* orthorhombic GeSiCSn [I212121], uniaxial [010] strain of +1%: PBEsol E_strain 0.742 meV per atom, tension-positive uniaxial stress 1.391 GPa
* orthorhombic CuCrO4 [Cmcm], uniaxial [100] strain of -0.8%: PET-OMat-S (machine-learned potential) E_strain 0.314 meV per atom, tension-positive uniaxial stress -1.020 GPa
* orthorhombic Hf4Fe4Cu2Rh2AlIn3 [Fmm2], +0.5% (001) biaxial strain: CHGNet 0.3.0 (machine-learned potential) E_strain 0.272 meV per atom, avg. in-plane stress (+ = tension) 0.559 GPa
* tetragonal Pb3SnSe2Te2 [P4/mmm], uniaxial [110] strain of -0.75%: PBEsol E_strain 0.759 meV per atom, tension-positive uniaxial stress -1.057 GPa